DFT results

compound, symmetry, system, experiment, theory, remark, heat of formation [eV/atom]
Co₅W₄Nb, P4/mmm, -, -, r2SCAN+rVV10, "doubtful: the cells may be in different spin or electronic states, so their differences needn't come from the stated change", 0.36
CuZr₆Te₂, P6̄2m, -, -, PBEsol, -, -0.57
ScAg2GaS4, C2, C2 order, -, PET-MAD-S 1.6 (machine-learned potential), -, -0.98
Sr₂Sb₂O₂Se₃, C2/m, -, -, PBEsol, -, -1.56
WCrTa, P4̄m2, -, -, revTPSS, doubtful: it includes the strain energy of another functional's geometry, 0.03
FeCo5Ga6, Immm, -, -, r²SCAN, -, -0.16
PdPtZr₃Hf₃, R3, -, -, r2SCAN+rVV10, -, -0.43
V3C, Cmcm, -, -, r²SCAN, -, -0.43
YLiI₄, C2/m, -, -, TM, doubtful: it includes the strain energy of another functional's geometry, -1.56
NiSi, Pmmn, -, NiSi (Pnma): formation enthalpy = -89.9 kJ/mol (298 K), HSE06, doubtful: it includes the strain energy of another functional's geometry, -0.49
CuCd₄O₅, I4/m, -, -, r²SCAN, -, -1.09
ZrLaN₂, R3̄m, -, -, PBEsol, -, -1.73